cluster of 3 Cu atoms on TiN(111) where the next N layer is replaced in full by NH, not reacted with the substrate
functional: r2SCAN+rVV10
remark: this method missed its lab check; a lower flat form between the capping groups may have been missed; an idealized termination
energy of the heaped or upright form less the flat-lying form: -2.01 eV

a 4-atom W cluster on α-cristobalite SiO2(101) with 4.9 single silanols per nm², unreacted with the surface
functional: DFT-PBEsol
remark: the same calculation in r2SCAN+rVV10 missed its lab check; may include a change of the surface itself; rests on an intact structure that is metastable against reacting with the surface
energy of the heaped or upright form less the flat-lying form: 0.32 eV

W_4 on α-Al2O3(0001) with 15.3 μ-OH per nm² (hydroxylated surface), not reacted with the substrate
functional: DFT-PBEsol
remark: the same calculation in r2SCAN+rVV10 missed its lab check; may include a change of the surface itself; rests on an intact structure that is metastable against reacting with the surface; the flat form isn't level
energy of the heaped or upright form less the flat-lying form: -0.77 eV